Calculated properties

strontium orthogermanate (Sr2GeO4) (Pnma, #62) by DFT-r2SCAN → calculated band-gap energy 4.61 eV
luzonite-type In0.25Ga0.75P, 600 K by DFT-r2SCAN → frequency below which phonons contribute 50% of κ_L 58 cm^-1, frequency below which phonons contribute 90% of κ_L 105 cm^-1
GaBiSr2O6 (I4/m, #87), holes by r2SCAN+SOC (remark: The undoped crystal's own electrons and holes change the coefficient by 10 μV/K or more up to 10¹⁹ per cm³ at 900 K, and the second set's often at heavier doping and lower temperature too. Those values hang on the gap, and on giving electrons and holes the same relaxation time. r2SCAN usually makes a gap too narrow. HSE06 gives these bands a gap of 1.80 eV) → peak thermoelectric power factor per relaxation time at 300 K 31 ×10¹⁰ W/(m K² s), peak thermoelectric power factor per relaxation time at 600 K 51 ×10¹⁰ W/(m K² s), peak thermoelectric power factor per relaxation time at 900 K 57 ×10¹⁰ W/(m K² s)
Cr5CsSe8 (C2/m, #12) by DFT-r2SCAN (remark: without LO-TO splitting) → top zone-centre optical mode 291 cm^-1
ScVO4 (Cmcm) by DFT-r2SCAN → electron Fröhlich parameter α_e 2.58, electron polaron stabilization energy 206 meV, electron polaron effective mass 2.1 m_e, mean longitudinal optical phonon energy 77 meV
LaGa3(BO3)4 (R32), at 300 K by DFT-r2SCAN → frequency below which phonons contribute 50% of κ_L 82 cm^-1, frequency below which phonons contribute 90% of κ_L 203 cm^-1
InLiCs2Cl6 (R-3m, #166) by r2SCAN+rVV10 and r2SCAN → frequency of the strongest IR mode 253 cm^-1, highest infrared intensity among the vibrational modes 428 km/mol, IR intensity summed over all modes 1791 km/mol, highest LO frequency of the IR-active modes 314 cm^-1
alpha-titanium nitride bromide (Pmmn, #59) by r2SCAN+SOC (remark: The undoped crystal's own electrons and holes change the coefficient by 10 μV/K or more up to 10¹⁸ per cm³ at 900 K, and the second set's often at heavier doping and lower temperature too. Those values hang on the gap, and on giving electrons and holes the same relaxation time. r2SCAN usually makes a gap too narrow. HSE06 gives these bands a gap of 1.61 eV) → intrinsic Seebeck coefficient at 600 K with DOS scattering 59 μV K⁻¹, intrinsic Seebeck coefficient at 900 K with DOS scattering 28 μV K⁻¹
C8H4N4O2Pb (C2221, #20), electron transport by HSE06+SOC (remark: The electrons are so heavy that they may hop rather than move in bands, which the calculation assumes) → thermopower at 600 K for a doping level of 1e+18 cm⁻³ -758 μV K⁻¹, thermopower at 600 K for a doping level of 1e+19 cm⁻³ -560 μV K⁻¹, thermopower at 600 K for a doping level of 1e+20 cm⁻³ -361 μV K⁻¹, thermopower at 600 K for a doping level of 1e+21 cm⁻³ -160 μV K⁻¹
In2Sc4O9 (P-3c1, #165) by DFT-r2SCAN → vibrational free energy F_vib at T = 50 K 65 meV atom⁻¹, vibrational free energy F_vib at T = 100 K 64 meV atom⁻¹, vibrational free energy F_vib at T = 200 K 57 meV atom⁻¹, vibrational free energy F_vib at T = 298 K 42 meV atom⁻¹, vibrational free energy F_vib at T = 600 K -40 meV atom⁻¹, vibrational free energy F_vib at T = 1000 K -204 meV atom⁻¹
NiSO4·H2O (C2/c) by r2SCAN+U → one-dimensional rms displacement of Ni atoms at 298 K 0.079 Å, one-dimensional rms displacement of H atoms at 298 K 0.153 Å, one-dimensional rms displacement of S atoms at 298 K 0.075 Å, one-dimensional rms displacement of O atoms at 298 K 0.101 Å
ZnCaBaAs2 (Cmc21, #36) by r2SCAN and r2SCAN+rVV10 (remark: signs depend on the cell's orientation) → Pockels coefficient r33 2.76 pm/V, Pockels coefficient r13 -0.58 pm/V, Pockels coefficient r51 -0.44 pm/V, Pockels coefficient r23 0.12 pm/V, Pockels coefficient r42 -0.05 pm/V